{"compound": "MnNi₆As", "space_group": "P4/mmm", "method": "r2SCAN", "net magnetic moment [μB/atom]": 0.88}
{"compound": "Tb₂Rh₃Ga₅", "space_group": "Ibam", "method": "r2SCAN", "remark": "4f moments left out", "net magnetic moment [μB/atom]": 0.00}